formula; symmetry; case; theory; remark; substitution energy [eV]
Pd3CuSe6; R3; S substituting for Se (site 1 of 2), 1 in 24; r²SCAN; -; 0.05
Zr3S2Se4; -; point defect Sb_Se (site 1 of 2) in a sheet, 1 in every 12 substituted; GGA-PBEsol; doubtful; 2.43
Sc3GaO; P63/mmc; Sn substituting for Ga, 1 in 6; r2SCAN+SOC; -; -0.28
CdSb2O6; No. 162; point defect Mo_Sb, 1 in every 6 substituted; GGA-PBEsol; -; -0.90
Zr2CuP; No. 38; point defect Pd_Cu, 1 in every 7 substituted; r²SCAN; -; -0.35
L21 Co2MnGa; -; point defect W_Ga, 1 in every 8 substituted; r²SCAN; -; 0.22
ScIn2Al3N6; Cm; Hg substituting for Al (site 2 of 3), 1 in 9; r²SCAN; -; 7.01
TlInTiF6; Cm; Cl substituting for F (site 3 of 4), 1 in 24; SG4; doubtful: it includes the strain energy of another functional's geometry; 2.09
ordered Ga0.75Al0.25As0.5Sb0.5; No. 5; point defect Pb_Ga (site 2 of 2), 1 in every 12 substituted; LDA; doubtful: it includes the strain energy of another functional's geometry; 1.34
Ba3Zr2PbO9; No. 164; point defect Bi_Zr, 1 in every 6 substituted; r²SCAN; -; 8.75
BaAuGe; No. 198; point defect Cd_Au, 1 in every 8 substituted; GGA-PBEsol; -; 0.84
CuZn2GaTe4; No. 121; point defect Br_Te, 1 in every 16 substituted; HSE06; -; 0.92